We ran HISS on a neutral silver monovacancy (V(Ag)) in AgSnF6 (P-1, triclinic) (32-site supercell) and found that its average DOS within approximately ±0.4 eV of the Fermi level is 0.240 states/eV per atom.